| Compound | Symmetry | Theory | Remark | Result |
|---|---|---|---|---|
| rhombohedral La3Pt8Sb | R3m | r2SCAN meta-GGA | - | ⟨q_Bader⟩(La) 1.63 e; ⟨q_Bader⟩(Pt) -0.63 e; ⟨q_Bader⟩(Sb) 0.18 e |
| trigonal SrInMoF6 | P-31c | r2SCAN+U | - | shear modulus 8.9 GPa; modulus of elasticity 23.8 GPa; Poisson's ratio ν 0.34; theoretical density 4.10 g/cm^3; hydrostatic bulk modulus 12.3 GPa; A^U 4.8 |
| monoclinic Tl2Pb2TeO6 | C2/m | r2SCAN meta-GGA | - | electron m* (∥ b) 0.57 m₀; electron mass 18° off the ab-plane normal 0.77 m₀; electron effective mass me* at 18° from a 0.81 m₀ |
| Mg6ZnVO8 | P4/mmm | r2SCAN meta-GGA | - | antiferromagnetic ordering temperature 122 K; MFA critical temperature Tc 297 K; Weiss temperature -296 K; magnon bandwidth W 52 meV; spin-wave velocity along the fastest direction 24 km s⁻¹ |
| orthorhombic UPu2N4 | Pbam | r2SCAN meta-GGA | - | magnetization 1.13 T; spin polarization at the Fermi level 100 % |
| tetragonal V2Co2Ir2ZnAl | P-4m2 | r2SCAN meta-GGA | - | maximum local spin magnetic moment μ_spin within a sphere 1.63 Bohr magnetons; mean spin-splitting energy over the uppermost 1 eV of the occupied bands 0.049 eV; mean spin splitting ⟨ΔEs⟩ of the empty bands (lowest 1 eV) 0.039 eV; maximal spin polarization P of the charge current 7 %; ΔE (lowest non-altermagnetic order minus lowest altermagnetic order) 0.6 meV per magnetic atom |
| hexagonal MgTi4InC2 | P-6m2 | r2SCAN meta-GGA | - | formation energy per atom -0.66 eV/atom |
| hexagonal Sc6PtAs2 | P-62m | r2SCAN meta-GGA | - | formation energy per atom -1.06 eV/atom |
| rhombohedral TlNdTe2 | R-3m | r2SCAN+rVV10 | - | conduction-band density-of-states effective mass 2.1 m₀; Nc at room temperature 7.4e+19 cm^-3; E_CB2 − E_CB1 0.92 eV; hole effective mass 0.22 m₀; density of states effective mass of holes 0.22 m₀; effective density of states in the valence band at room temperature 2.5e+18 cm^-3 |
| C6H10Br4FeN2 | P21/m | r2SCAN+rVV10 | - | ⟨q_Bader⟩(N) -1.31 e; ⟨q_Bader⟩(H) 0.16 e; ⟨q_Bader⟩(Fe) 1.30 e; ⟨q_Bader⟩(C) 0.33 e; ⟨q_Bader⟩(Br) -0.57 e |
| VW4Mo | C2/m | r2SCAN meta-GGA | - | volume per atom 15.4 Å3/atom |
| tetragonal Sr2Rh4ZnGa3 | P-4m2 | r2SCAN meta-GGA | metallic, and in good metals electrons carry most of the heat | B/G 2.79; longitudinal sound velocity 4.51 km s⁻¹; sound velocity vT (shear mode) 2.22 km s⁻¹; vm 2.50 km s⁻¹; Debye temp. 279 K; amorphous limit of the lattice thermal conductivity 0.70 W m-1 K-1 |